Relaxed structures from a DFT study of these cases:
- C on O's site with added H near the interface of amorphous SiO2 on amorphous InGaZnO4
- C on O's site near the interface of amorphous SiO2 on amorphous InGaZnO4

They can include metastable forms and reference structures, such as a clean host or a free molecule. Learned potentials proposed many of the starting structures, and made any amorphous part.

A periodic cell (CGa20In20O149Si35Zn20, charge +3, net moment 1 μB), relaxed in r2SCAN:
245
Lattice="11 0 0 0 11 0 0 0 26.3236" pbc="T T T"
O 9.626 0.571 0.132
O 6.887 4.65 0.177
Zn 0.826 5.634 0.293
O 6.523 1.98 0.406
O 4.561 3.97 0.424
O 1.696 7.432 0.406
Zn 8.76 2.145 0.53
Ga 6.012 0.249 0.561
O 2.478 2.255 0.554
O 2.018 10.294 0.623
In 5.335 5.928 0.978
O 6.208 7.808 1.18
O 9.354 9.202 1.316
Ga 1.379 8.826 1.718
Zn 3.038 3.813 1.842
O 1.134 4.495 1.777
O 10.259 6.633 1.808
In 1.893 0.976 2.078
O 9.003 3.256 2.057
In 7.529 9.01 2.176
O 6.075 10.641 2.325
C 10.698 7.527 2.437
Ga 10.72 3.634 2.651
O 4.346 5.346 2.714
Zn 4.638 9.275 2.81
O 2.783 8.407 2.874
O 0.319 1.933 3.038
O 0.824 10.217 3.008
O 6.039 2.843 3.167
O 3.509 10.895 3.157
Zn 7.896 2.374 3.35
O 3.074 2.496 3.336
In 4.968 1.226 3.841
Zn 3.647 6.872 3.757
Ga 5.624 4.507 3.855
O 7.102 5.571 3.971
O 7.965 8.714 4.126
O 10.311 4.647 4.16
Ga 2.245 9.962 4.205
O 8.398 0.784 4.296
O 5.134 8.067 4.299
In 10.581 0.586 4.459
In 9.941 8.031 4.654
Zn 0.841 5.25 5.005
Zn 6.809 7.219 5.045
Zn 7.364 10.289 5.041
Ga 2.536 2.307 5.122
O 2.485 6.19 5.067
O 1.786 0.596 5.325
In 8.571 4.811 5.339
O 5.546 10.83 5.384
O 4.889 4.739 5.538
O 10.643 9.763 5.527
O 4.336 2.116 5.734
O 7.274 3.183 5.708
O 2.683 9.076 5.731
O 10.162 2.003 5.92
O 8.698 6.843 5.878
O 1.847 3.745 6.054
O 0.247 6.966 6.074
Zn 4.773 8.985 6.064
Ga 3.278 5.014 6.421
In 8.224 1.511 6.556
Ga 1.927 7.588 6.56
Ga 5.686 3.549 6.798
O 8.099 10.397 6.945
Ga 4.703 0.748 7.002
O 6.24 7.854 6.97
Zn 10.784 3.102 7.262
O 9.51 4.767 7.336
In 1.957 10.602 7.34
Zn 10.083 9.848 7.392
O 3.047 6.468 7.525
Ga 9.987 6.636 7.481
O 6.163 1.701 7.694
O 4.294 10.069 7.679
O 6.614 4.886 7.836
O 2.995 1.295 7.926
O 4.06 3.95 7.931
Ga 7.529 8.839 7.862
O 9.259 8.22 8.199
O 1.565 8.694 8.173
O 0.148 0.053 8.447
O 8.911 2.385 8.365
Zn 5.715 6.589 8.461
Ga 2.634 2.928 8.619
Ga 8.05 4.032 8.675
O 0.838 3.37 8.835
O 0.345 6.266 8.792
Ga 6.47 1.4 9.549
In 2.302 6.985 9.454
O 6.89 9.146 9.548
Zn 9.791 1.111 9.59
O 4.395 7.599 9.562
Ga 10.886 4.759 9.68
In 4.724 9.584 9.781
Zn 4.978 4.191 9.925
O 6.715 3.209 9.959
O 9.037 4.851 10.024
Zn 0.894 9.647 10.01
O 5.026 0.554 10.221
O 3.331 2.947 10.358
O 7.913 0.69 10.451
O 6.292 6.019 10.508
O 3.501 5.539 10.612
O 2.75 10.099 10.796
In 8.39 9.544 10.947
O 10.332 10.483 10.905
O 1.34 7.981 11.101
In 3.218 1.062 11.217
Ga 7.974 5.805 11.276
O 9.853 2.316 11.415
O 0.614 4.937 11.359
Ga 4.79 6.713 11.389
Zn 2.442 4.212 11.563
O 8.961 7.316 11.663
In 7.811 2.549 11.847
O 1.38 1.665 12.123
O 4.776 8.492 12.07
Ga 10.754 0.839 12.203
O 5.801 2.391 12.388
In 0.195 6.856 12.417
Zn 10.627 3.775 12.578
O 7.678 4.549 12.591
In 2.709 8.911 12.759
O 7.596 9.484 12.843
O 4.63 5.702 13.108
O 3.654 1.075 13.269
O 2.241 6.85 13.392
O 2.514 4.175 13.508
Si 5.19 1.498 13.635
O 10.23 5.43 13.617
Zn 8.516 7.883 13.577
Ga 5.76 9.174 13.567
O 9.91 10.926 13.572
O 5.987 0.088 13.753
O 10.421 8.289 13.784
O 1.343 10.104 13.767
In 6.05 4.209 13.932
Si 3.181 5.631 13.939
Zn 7.927 0.104 14.021
O 8.267 2.043 14.011
O 10.873 2.587 14.087
In 2.022 2.152 14.16
Si 10.86 9.766 14.277
O 6.672 7.744 14.42
O 4.072 9.185 14.534
O 5.186 2.555 14.829
Si 9.507 2.504 14.985
Si 9.786 5.425 15.18
O 8.673 6.608 15.409
O 9.15 3.984 15.541
O 3.468 5.671 15.521
O 6.376 5.293 15.577
Si 7.027 6.723 15.659
O 10.411 9.919 15.836
O 2.019 2.05 16.132
O 0.091 5.698 16.075
Si 4.045 9.69 16.099
O 9.788 1.492 16.206
O 5.368 10.606 16.254
O 7.905 10.782 16.368
O 2.734 10.532 16.509
Si 9.521 10.97 16.688
O 4.374 3.732 17.095
Si 3.619 5.137 17.053
O 6.684 7.425 17.066
O 4.245 8.476 17.131
Si 6.515 0.192 17.199
Si 2.445 0.977 17.235
O 6.316 1.786 17.363
O 2.109 5.008 17.647
Si 0.589 5.553 17.599
Si 4.968 2.511 17.943
Si 5.293 7.518 17.905
O 4.5 6.12 17.998
O 3.796 1.394 18.05
O 9.842 10.765 18.239
O 1.256 0.828 18.327
O 0.53 7.036 18.257
O 10.578 4.569 18.406
O 6.503 10.519 18.662
Si 10.857 0.704 19.105
O 10.035 2.095 19.254
O 5.402 3.062 19.414
O 5.764 8.1 19.356
O 2.57 8.19 19.547
Si 10.327 3.614 19.679
Si 1.15 7.416 19.687
Si 5.89 9.65 19.873
O 4.362 10.004 20.308
O 3.128 3.943 20.38
O 1.411 6.041 20.498
O 0.163 8.391 20.525
O 0.12 0.046 20.551
O 0.641 3.527 20.599
Si 4.711 3.838 20.627
O 9.135 4.217 20.64
O 5.216 5.375 20.795
Si 3.306 8.895 20.813
Si 1.783 4.562 20.992
O 6.774 9.939 21.191
Si 0.573 9.73 21.357
O 3.977 7.689 21.697
O 2.166 9.665 21.667
O 4.986 3.052 22.021
Si 4.944 6.433 21.978
Si 8.824 4.017 22.201
O 6.411 6.989 22.339
O 7.589 3.024 22.425
O 1.891 4.663 22.603
Si 6.757 10.436 22.742
O 8.854 8.027 22.797
O 10.841 9.747 22.792
O 6.111 0.906 23
Si 6.157 2.509 22.979
O 10.167 3.545 22.984
O 8.426 5.415 23.038
Si 7.758 6.929 23.157
O 8.331 10.588 23.161
O 4.322 5.586 23.256
Si 9.416 9.429 23.425
O 5.995 9.361 23.652
Si 2.938 4.916 23.774
O 5.923 3.141 24.476
O 3.028 3.497 24.576
Si 10.443 3.485 24.571
O 2.683 0.745 24.799
O 2.272 6.08 24.753
O 7.456 6.968 24.79
O 2.772 8.951 24.835
O 0.654 2.519 24.956
O 9.602 9.258 25.031
O 8.976 3.161 25.22
O 10.597 5.032 25.245
Si 2.231 2.255 25.276
In 8.485 5.238 25.38
Si 2.777 7.455 25.491
In 5.985 8.522 25.458
Si 2.997 10.376 25.625
O 4.333 7.17 25.875
Si 5.902 3.36 26.075
O 4.582 10.353 26.123
O 7.366 10.106 26.249
Si 9.079 10.103 26.31

A periodic cell (CGa20In20O149Si35Zn20, charge +3, net moment 1 μB), relaxed in r2SCAN:
245
Lattice="11 0 0 0 11 0 0 0 26.3236" pbc="T T T"
Si 9.196 10.142 0.027
O 4.679 10.36 0.026
O 6.83 4.64 0.05
O 7.532 9.95 0.076
O 1.424 7.617 0.294
O 9.648 0.584 0.444
O 6.683 1.94 0.351
O 4.603 3.77 0.529
Zn 8.774 2.215 0.608
Zn 0.389 5.829 0.622
Ga 6.248 0.207 0.661
O 2.179 2.492 0.734
O 1.974 10.42 0.65
In 5.256 5.832 0.879
O 9.456 6.191 1.025
O 9.861 9.104 1.164
O 6.272 7.716 1.286
Ga 0.739 9.087 1.378
In 8.322 7.669 1.77
Zn 3.053 3.794 1.976
In 1.945 0.96 2.155
O 9.02 3.212 2.232
O 1.014 4.753 2.228
O 6.259 10.78 2.435
O 4.345 5.264 2.697
Zn 5.184 9.151 2.684
Ga 10.691 3.543 2.859
C 1.205 7.526 2.897
O 2.404 7.627 2.869
O 0.874 10.149 3.037
O 6.026 2.673 3.148
O 3.643 10.51 3.11
O 0.448 1.919 3.263
O 3.183 2.297 3.398
Zn 7.889 2.359 3.516
O 8.29 8.496 3.658
Ga 5.647 4.342 3.763
In 5.041 1 3.929
O 7.058 5.512 3.933
Zn 3.932 6.664 4.04
Zn 7.51 10.24 3.976
Zn 0.795 5.703 4.184
O 5.227 8.006 4.232
Ga 2.298 9.96 4.243
O 8.632 0.753 4.334
O 10.396 4.375 4.546
In 10.708 0.592 4.694
O 2.497 5.971 5.035
Zn 6.847 7.221 5.015
In 9.887 8.173 4.961
Ga 2.692 2.165 5.215
O 6.06 10.638 5.178
O 1.898 0.474 5.348
O 4.817 4.479 5.423
In 8.442 4.804 5.401
O 2.817 8.84 5.549
O 7.353 3.01 5.558
O 10.889 9.746 5.692
O 8.605 6.843 5.849
O 4.394 1.804 5.873
O 0.239 6.872 5.974
Zn 5.007 9.179 6.009
O 1.923 3.49 6.236
O 10.25 1.727 6.405
Ga 3.269 4.859 6.424
In 8.089 1.211 6.493
Zn 10.953 3.531 6.494
Ga 1.992 7.413 6.456
Ga 5.712 3.381 6.707
O 6.251 7.85 6.963
O 8.367 10.237 7.077
O 9.506 4.675 7.27
In 2.076 10.372 7.297
O 3.189 6.369 7.46
Ga 10.1 6.483 7.513
O 6.214 1.689 7.626
O 6.656 4.81 7.589
Zn 10.208 9.666 7.63
O 4.243 10.065 7.599
Ga 4.548 0.883 7.68
O 4.051 3.793 7.903
Ga 7.597 8.756 7.875
O 1.537 8.476 7.982
O 2.762 1.231 8.063
O 9.304 8.002 8.209
Zn 5.634 6.56 8.385
Zn 10.42 1.535 8.515
O 8.553 2.149 8.487
Ga 2.434 2.949 8.524
O 0.399 10.87 8.507
Ga 7.982 3.973 8.633
O 0.488 5.995 8.684
O 0.583 3.174 8.752
In 2.303 6.975 9.388
Ga 6.768 1.453 9.488
O 4.353 7.657 9.522
O 6.939 9.222 9.534
O 4.988 0.705 9.698
Ga 10.805 4.612 9.694
O 6.64 3.289 9.914
Zn 4.86 4.094 9.906
O 8.971 4.95 9.872
In 4.817 9.602 9.862
Zn 0.915 9.751 10.172
O 3.149 3.005 10.273
O 6.275 6.106 10.374
O 3.502 5.541 10.554
O 2.842 10.138 10.798
O 7.632 0.712 10.903
O 10.273 10.489 10.855
O 1.346 8.02 11.014
In 8.365 9.676 11.012
In 3.162 1.135 11.111
Ga 7.931 5.87 11.187
O 0.544 5.004 11.327
Ga 4.781 6.737 11.328
O 9.751 2.594 11.403
Zn 2.369 4.284 11.542
O 8.929 7.354 11.636
Ga 10.564 1 11.919
In 7.719 2.645 11.89
O 1.276 1.678 11.999
O 4.805 8.546 12.021
O 5.653 2.525 12.32
In 0.136 6.957 12.347
O 7.589 4.671 12.548
Zn 10.524 3.917 12.629
In 2.72 8.966 12.786
O 7.597 9.514 12.922
O 4.573 5.768 13.061
O 3.583 1.14 13.16
O 2.195 6.913 13.344
O 9.899 0.106 13.442
O 2.458 4.224 13.464
Si 5.109 1.579 13.563
O 10.195 5.575 13.633
Zn 8.499 7.888 13.58
Ga 5.762 9.233 13.563
O 5.928 0.174 13.651
O 10.391 8.439 13.663
O 1.346 10.199 13.722
Zn 7.892 0.214 13.941
In 5.971 4.284 13.921
Si 3.121 5.678 13.895
In 1.887 2.129 14.046
O 8.198 2.147 14.028
O 10.827 2.736 14.12
Si 10.821 9.926 14.148
O 6.592 7.745 14.382
O 4.066 9.247 14.512
O 5.148 2.592 14.79
Si 9.451 2.61 14.987
Si 9.742 5.524 15.194
O 8.631 6.717 15.408
O 9.078 4.093 15.529
O 3.423 5.715 15.476
O 6.363 5.327 15.575
Si 6.973 6.776 15.642
O 10.362 10.058 15.711
O 2.074 2.123 16.015
O 0.032 5.762 16.112
Si 4.025 9.754 16.084
O 9.73 1.598 16.207
O 5.369 10.638 16.239
O 7.882 10.839 16.38
O 2.721 10.609 16.473
Si 9.496 0.057 16.643
O 4.376 3.792 17.046
Si 3.574 5.17 17.011
O 6.614 7.485 17.04
O 4.181 8.534 17.116
Si 6.496 0.236 17.208
Si 2.442 1.077 17.16
O 6.299 1.831 17.364
O 2.071 5.001 17.609
Si 0.562 5.577 17.62
Si 4.956 2.582 17.919
Si 5.225 7.564 17.882
O 3.775 1.474 18.015
O 4.431 6.169 17.964
O 1.227 0.986 18.224
O 9.87 10.828 18.182
O 0.561 7.059 18.274
O 10.554 4.62 18.463
O 6.466 10.565 18.681
Si 10.866 0.786 19.046
O 10.008 2.146 19.277
O 5.707 8.131 19.333
O 5.383 3.161 19.382
O 2.591 8.168 19.606
Si 10.309 3.656 19.737
Si 1.146 7.438 19.716
Si 5.855 9.666 19.874
O 3.127 4.07 20.346
O 4.337 10.035 20.331
O 0.213 0.107 20.462
O 0.151 8.454 20.491
O 0.647 3.55 20.626
Si 4.705 3.926 20.611
O 1.337 6.082 20.574
O 9.134 4.247 20.727
O 5.248 5.444 20.84
Si 3.312 8.906 20.86
Si 1.775 4.602 21.018
O 6.731 9.858 21.222
Si 0.581 9.793 21.305
O 2.153 9.67 21.696
O 4.02 7.737 21.766
O 4.953 3.1 21.986
Si 4.98 6.472 22.052
Si 8.819 4.052 22.295
O 7.548 3.096 22.508
O 6.438 7.015 22.47
O 1.933 4.648 22.625
O 10.786 9.868 22.698
Si 6.698 10.44 22.744
O 6.057 0.92 22.863
Si 6.1 2.519 22.947
O 8.867 8.062 22.908
O 10.153 3.519 23.042
O 8.481 5.45 23.159
O 8.265 10.622 23.168
O 4.354 5.608 23.316
Si 7.792 6.939 23.286
Si 9.409 9.518 23.399
Si 2.899 5.07 23.816
O 5.933 9.463 23.769
O 5.78 3.011 24.476
Si 10.526 3.495 24.612
O 2.266 6.378 24.573
O 2.924 3.761 24.802
O 0.684 2.407 24.889
O 7.479 7.025 24.915
O 2.833 9.134 24.926
O 9.732 9.477 24.991
O 2.941 0.975 25.077
O 10.848 4.983 25.253
Si 2.217 2.426 25.418
O 9.081 3.229 25.351
Si 2.663 7.611 25.516
In 5.982 8.519 25.526
In 8.662 5.325 25.626
Si 3.118 10.509 25.763
Si 5.928 3.277 26.051
O 4.185 7.287 26.093

A periodic cell (CGa20In20O149Si35Zn20, charge +3, net moment 1 μB), relaxed in r2SCAN:
245
Lattice="11 0 0 0 11 0 0 0 26.3236" pbc="T T T"
O 6.946 4.578 0.039
Si 9.21 10.138 0.042
O 9.733 0.6 0.165
O 1.786 7.377 0.2
O 7.588 9.928 0.18
O 6.84 1.876 0.361
O 4.731 3.62 0.441
Zn 8.891 2.208 0.57
In 5.141 5.683 0.622
Ga 6.293 0.184 0.711
Zn 0.356 5.848 0.686
O 2.286 10.569 0.743
O 2.223 2.774 0.788
O 9.449 6.333 1.035
O 6.26 7.404 1.148
Ga 1.739 8.822 1.301
O 9.828 9.511 1.579
C 0.027 9.466 2.009
In 2.07 1.238 2.164
O 8.966 3.255 2.185
Zn 2.744 4.109 2.224
In 7.918 6.886 2.269
O 0.857 4.852 2.361
O 6.04 10.779 2.473
O 4.225 5.396 2.567
O 2.778 8.497 2.792
Zn 4.765 9.339 2.839
Ga 10.598 3.522 2.924
O 0.322 1.832 3.142
O 5.923 2.796 3.111
O 0.332 10.076 3.104
O 3.435 10.952 3.26
Zn 7.788 2.461 3.47
O 3.015 2.633 3.524
Ga 5.483 4.478 3.679
O 8.025 8.436 3.681
O 7.011 5.592 3.783
Zn 3.654 6.933 3.765
Zn 7.407 10.231 3.888
In 5.038 1.169 4.04
Ga 2.203 9.879 4.148
O 8.477 0.808 4.255
O 5.098 8.111 4.324
Zn 0.623 5.67 4.359
O 10.241 4.297 4.612
In 10.527 0.617 4.736
In 9.878 7.997 4.717
O 2.404 6.071 4.903
Zn 6.768 7.396 5.105
O 6.066 10.761 5.237
O 1.672 0.472 5.277
Ga 2.523 2.16 5.265
O 4.777 4.575 5.388
O 7.212 3.062 5.526
In 8.291 4.837 5.508
O 2.614 8.951 5.629
O 10.57 9.697 5.624
O 4.24 1.841 5.892
O 8.519 6.85 5.857
O 0.17 6.832 6.075
Zn 4.975 9.268 6.053
O 1.808 3.561 6.252
Ga 3.177 4.941 6.308
In 7.89 1.214 6.446
O 10.064 1.759 6.407
Ga 1.871 7.476 6.503
Zn 10.827 3.535 6.592
Ga 5.587 3.462 6.726
O 6.193 7.924 7.024
O 9.403 4.712 7.34
In 1.973 10.404 7.271
O 8.218 10.383 7.323
O 3.042 6.381 7.419
Zn 10.078 9.683 7.538
O 6.085 1.779 7.618
O 6.602 4.866 7.58
Ga 10.005 6.526 7.576
O 4.157 10.106 7.603
Ga 4.45 0.924 7.722
O 3.961 3.864 7.855
O 2.65 1.278 8.008
Ga 7.518 8.814 7.972
O 1.47 8.518 8.069
O 9.211 8.041 8.257
Zn 5.641 6.584 8.437
Zn 10.262 1.509 8.521
O 8.426 2.181 8.492
Ga 2.335 3.006 8.467
O 0.28 10.881 8.451
O 0.472 3.178 8.731
Ga 7.897 4.004 8.668
O 0.388 6.026 8.759
In 2.247 6.953 9.402
Ga 6.712 1.491 9.477
O 4.295 7.639 9.511
O 6.844 9.176 9.645
O 4.926 0.721 9.685
Ga 10.73 4.604 9.725
O 6.541 3.323 9.922
Zn 4.764 4.088 9.894
O 8.902 4.928 9.93
In 4.735 9.601 9.871
Zn 0.846 9.694 10.091
O 3.057 3.003 10.223
O 6.256 6.141 10.403
O 3.461 5.527 10.568
O 2.777 10.143 10.758
O 7.571 0.732 10.892
O 10.247 10.482 10.855
O 1.323 8.011 11.046
In 8.321 9.716 11.034
In 3.078 1.138 11.094
Ga 7.892 5.868 11.242
O 0.506 4.974 11.347
Ga 4.743 6.729 11.337
O 9.718 2.57 11.432
Zn 2.324 4.257 11.555
O 8.92 7.33 11.678
Ga 10.546 0.978 11.939
In 7.692 2.631 11.92
O 1.239 1.703 12.028
O 4.751 8.543 12.02
O 5.63 2.513 12.337
In 0.103 6.931 12.361
O 7.549 4.651 12.582
Zn 10.521 3.875 12.664
In 2.679 8.943 12.773
O 7.575 9.517 12.95
O 3.548 1.113 13.134
O 4.544 5.753 13.061
O 2.167 6.889 13.366
O 9.873 0.082 13.456
O 2.44 4.198 13.479
Si 5.067 1.555 13.559
Zn 8.492 7.893 13.594
Ga 5.737 9.211 13.562
O 5.897 0.161 13.675
O 10.204 5.538 13.665
O 10.39 8.425 13.688
O 1.337 10.207 13.702
In 5.918 4.258 13.932
Si 3.099 5.658 13.905
Zn 7.863 0.199 14.012
In 1.883 2.102 14.091
O 8.184 2.134 14.077
Si 10.821 9.916 14.15
O 10.818 2.702 14.162
O 6.574 7.703 14.359
O 4.05 9.201 14.513
O 5.057 2.571 14.787
Si 9.444 2.592 15.035
Si 9.747 5.511 15.223
O 8.624 6.698 15.405
O 3.439 5.681 15.48
O 9.096 4.079 15.581
O 6.362 5.294 15.58
Si 6.966 6.746 15.626
O 10.422 10.058 15.725
O 2.018 2.055 16.073
O 0.029 5.788 16.146
Si 4.036 9.688 16.088
O 9.721 1.58 16.259
O 5.414 10.519 16.251
O 7.923 10.774 16.363
O 2.752 10.567 16.474
Si 9.533 0.024 16.662
O 4.391 3.752 17.049
Si 3.603 5.138 17.014
O 6.617 7.47 17.019
O 4.162 8.467 17.122
Si 6.535 0.167 17.192
Si 2.461 1.012 17.196
O 6.321 1.763 17.274
O 2.097 4.982 17.609
Si 0.584 5.546 17.638
Si 5.005 2.527 17.876
Si 5.242 7.531 17.881
O 3.818 1.427 18.006
O 4.467 6.124 17.973
O 9.902 10.751 18.196
O 1.298 0.847 18.316
O 10.603 4.522 18.431
O 0.574 6.996 18.366
O 6.541 10.547 18.689
Si 10.912 0.656 19.103
O 10.084 2.037 19.318
O 5.525 3.083 19.318
O 5.752 8.111 19.319
O 2.635 8.184 19.608
Si 10.404 3.56 19.711
Si 1.244 7.36 19.776
Si 5.947 9.636 19.884
O 3.274 3.892 20.306
O 4.436 10.026 20.354
O 0.195 10.941 20.524
O 0.77 3.467 20.556
Si 4.861 3.84 20.56
O 1.574 5.983 20.553
O 9.257 4.17 20.709
O 5.33 5.39 20.739
O 0.26 8.295 20.666
Si 3.397 8.896 20.854
Si 1.932 4.472 20.957
O 6.859 9.795 21.218
Si 0.658 9.683 21.415
O 4.131 7.705 21.708
O 2.254 9.643 21.733
O 5.192 3.04 21.933
Si 5.109 6.441 21.941
Si 8.965 3.972 22.278
O 6.585 6.982 22.3
O 7.777 2.917 22.503
O 2.096 4.479 22.567
Si 6.837 10.33 22.762
O 6.208 0.817 22.868
Si 6.297 2.418 22.918
O 9.029 7.944 22.913
O 10.932 9.758 22.862
O 10.33 3.557 23.044
O 8.535 5.356 23.082
O 4.498 5.573 23.208
Si 7.888 6.85 23.19
O 8.396 10.471 23.266
Si 9.535 9.363 23.516
Si 3.005 5.146 23.684
O 6.058 9.342 23.761
O 2.335 6.577 24.147
O 5.974 2.927 24.437
Si 10.672 3.591 24.62
O 7.534 6.926 24.799
O 0.866 2.546 24.907
O 3.021 4.024 24.88
O 2.849 9.258 24.956
O 3.109 1.17 25.18
Si 2.83 7.631 25.24
O 9.761 9.226 25.159
O 10.943 5.103 25.251
O 9.243 3.298 25.369
Si 2.377 2.643 25.481
In 6.187 8.432 25.547
In 8.729 5.373 25.633
O 4.337 7.231 25.727
Si 3.291 10.646 25.739
Si 6.096 3.198 26.015
O 4.834 10.37 26.229

A periodic cell (CGa20In20O149Si35Zn20, charge +3, net moment 1 μB), relaxed in r2SCAN:
245
Lattice="11 0 0 0 11 0 0 0 26.3236" pbc="T T T"
O 6.92 4.579 0.012
O 4.806 10.323 0.038
Si 9.381 10.088 0.076
O 7.704 9.902 0.204
O 6.809 1.898 0.329
O 1.579 7.608 0.345
O 9.827 0.547 0.448
Zn 0.494 5.937 0.35
Zn 8.88 2.142 0.55
O 4.705 3.715 0.535
Ga 6.372 0.167 0.664
O 2.161 2.489 0.724
O 2.146 10.419 0.714
In 5.373 5.801 0.849
O 9.589 6.164 0.964
O 6.466 7.581 1.175
O 10.092 9.04 1.177
Ga 0.992 9.086 1.526
In 8.472 7.684 1.716
Zn 3.173 3.786 1.881
O 1.185 4.814 1.975
In 2.008 1.02 2.217
O 9.188 3.193 2.155
O 6.217 10.864 2.449
Ga 10.882 3.614 2.584
O 4.345 5.35 2.646
Zn 4.987 9.389 2.72
O 1.771 8.171 2.991
O 0.743 10.504 2.979
O 6.072 2.765 3.13
O 3.539 10.614 3.211
Zn 1.398 6.295 3.296
O 3.281 2.386 3.38
O 0.639 2.251 3.496
Zn 7.949 2.537 3.505
O 8.243 8.573 3.576
Ga 5.598 4.403 3.759
C 10.448 6.053 3.883
Zn 7.525 10.339 3.912
In 5.041 1.112 3.968
O 6.985 5.587 3.992
Zn 3.972 6.793 3.997
O 10.014 4.945 4.103
Ga 2.099 9.755 4.124
O 5.19 8.166 4.159
O 8.635 0.867 4.266
In 10.708 0.666 4.643
Zn 6.876 7.453 4.773
O 2.488 6.114 4.898
In 9.882 8.09 4.876
Ga 2.564 2.196 5.138
O 6.093 10.741 5.185
O 1.832 0.5 5.326
O 4.761 4.532 5.417
O 7.261 3.05 5.565
O 2.776 8.936 5.621
O 10.827 9.737 5.568
In 7.957 5.032 5.811
O 4.296 1.871 5.896
O 8.419 7.063 5.921
Zn 4.989 9.278 6.016
O 0.194 6.936 6.121
O 1.841 3.56 6.178
Ga 3.164 4.918 6.32
In 8.024 1.239 6.437
O 10.184 1.803 6.367
Ga 1.932 7.486 6.454
Ga 5.554 3.335 6.696
Zn 10.935 3.544 6.722
O 6.148 7.921 6.987
O 8.331 10.288 7.073
O 9.515 4.786 7.213
In 2.044 10.415 7.223
O 3.066 6.367 7.417
Zn 10.175 9.677 7.504
O 6.155 1.701 7.643
O 6.644 4.795 7.571
Ga 10.143 6.566 7.632
O 4.215 10.103 7.624
Ga 4.486 0.91 7.718
Ga 7.576 8.771 7.826
O 3.996 3.845 7.887
O 2.709 1.252 8.108
O 1.528 8.533 8.056
O 9.283 8.064 8.286
Zn 5.612 6.669 8.411
O 0.346 10.882 8.425
Zn 10.341 1.492 8.497
O 8.511 2.167 8.476
Ga 2.412 2.981 8.531
O 0.538 3.179 8.745
Ga 7.905 3.938 8.708
O 0.455 5.987 8.809
In 2.277 6.973 9.393
Ga 6.717 1.442 9.501
O 4.304 7.659 9.531
O 6.906 9.24 9.507
O 4.95 0.72 9.731
Ga 10.766 4.574 9.771
In 4.784 9.609 9.842
O 6.573 3.288 9.925
Zn 4.807 4.114 9.903
O 8.934 4.943 9.87
Zn 0.899 9.703 10.062
O 3.115 3.015 10.278
O 6.259 6.125 10.358
O 3.484 5.543 10.567
O 2.816 10.131 10.778
O 10.28 10.484 10.811
O 7.638 0.724 10.888
O 1.339 8.017 11.039
In 8.364 9.667 10.959
In 3.123 1.126 11.095
Ga 7.907 5.88 11.197
Ga 4.762 6.738 11.337
O 9.754 2.602 11.397
O 0.533 4.973 11.379
Zn 2.366 4.281 11.571
O 8.928 7.344 11.632
Ga 10.565 0.983 11.888
In 7.724 2.635 11.908
O 1.263 1.687 12.005
O 4.792 8.543 12.013
O 5.665 2.52 12.334
In 0.135 6.946 12.362
O 7.571 4.666 12.539
Zn 10.526 3.895 12.677
In 2.703 8.963 12.763
O 7.589 9.516 12.875
O 3.583 1.131 13.14
O 4.571 5.763 13.062
O 9.897 0.099 13.416
O 2.194 6.905 13.361
O 2.465 4.213 13.487
Ga 5.761 9.227 13.546
Si 5.104 1.567 13.563
O 10.183 5.57 13.646
Zn 8.5 7.905 13.565
O 5.931 0.167 13.661
O 10.391 8.44 13.664
O 1.349 10.208 13.715
Zn 7.898 0.203 13.915
In 5.957 4.27 13.924
Si 3.124 5.673 13.908
O 8.204 2.142 14.041
In 1.891 2.104 14.054
Si 10.824 9.93 14.136
O 10.832 2.718 14.153
O 6.614 7.748 14.368
O 4.071 9.231 14.503
O 5.125 2.579 14.793
Si 9.451 2.604 15.014
Si 9.746 5.525 15.212
O 8.643 6.72 15.425
O 9.085 4.091 15.55
O 3.451 5.707 15.483
O 6.375 5.328 15.561
Si 6.985 6.777 15.633
O 10.378 10.07 15.7
O 2.086 2.108 16.022
O 0.049 5.764 16.113
Si 4.038 9.728 16.077
O 9.72 1.594 16.236
O 5.388 10.601 16.249
O 7.899 10.808 16.387
O 2.74 10.594 16.458
Si 9.508 0.044 16.651
Si 3.603 5.154 17.015
O 6.617 7.487 17.027
O 4.406 3.776 17.052
O 4.177 8.508 17.112
Si 6.516 0.208 17.212
Si 2.466 1.054 17.156
O 6.318 1.805 17.357
O 2.097 4.981 17.604
Si 0.592 5.564 17.615
Si 4.98 2.558 17.918
Si 5.235 7.552 17.879
O 3.799 1.452 18.009
O 4.455 6.15 17.972
O 1.26 0.944 18.226
O 9.897 10.796 18.185
O 0.6 7.038 18.288
O 10.588 4.595 18.445
O 6.499 10.551 18.692
Si 10.9 0.75 19.047
O 10.055 2.116 19.268
O 5.731 8.114 19.328
O 5.406 3.127 19.386
O 2.637 8.148 19.614
Si 10.348 3.629 19.715
Si 1.19 7.421 19.727
Si 5.899 9.643 19.882
O 3.158 4.053 20.357
O 4.387 10.018 20.35
O 0.249 0.082 20.469
O 0.197 8.437 20.501
O 0.676 3.546 20.622
Si 4.734 3.894 20.617
O 1.381 6.072 20.595
O 9.148 4.207 20.677
O 5.293 5.406 20.848
Si 3.361 8.884 20.868
Si 1.808 4.588 21.032
O 6.786 9.808 21.227
Si 0.631 9.774 21.315
O 2.204 9.651 21.701
O 4.073 7.712 21.769
O 4.97 3.058 21.99
Si 5.033 6.446 22.051
Si 8.845 4.006 22.243
O 7.564 3.071 22.48
O 6.496 6.989 22.455
O 1.972 4.629 22.644
O 10.855 9.85 22.718
Si 6.774 10.404 22.744
O 6.108 0.875 22.838
Si 6.131 2.473 22.932
O 8.933 8.044 22.874
O 10.175 3.431 22.969
O 8.552 5.415 23.088
Si 7.872 6.902 23.238
O 8.34 10.604 23.163
O 4.402 5.587 23.318
Si 9.473 9.488 23.404
Si 2.948 5.058 23.827
O 6.043 9.437 23.803
O 5.824 2.941 24.471
Si 10.591 3.451 24.525
O 2.33 6.371 24.599
O 0.763 2.379 24.814
O 2.982 3.756 24.827
O 7.587 6.968 24.867
O 2.934 9.132 24.946
O 9.786 9.416 24.997
O 3.045 0.967 25.111
O 10.898 4.966 25.103
O 9.175 3.19 25.319
Si 2.272 2.402 25.407
Si 2.78 7.608 25.531
In 6.128 8.466 25.541
In 8.737 5.284 25.592
Si 3.236 10.497 25.797
Si 6.021 3.22 26.037
O 4.303 7.258 26.064
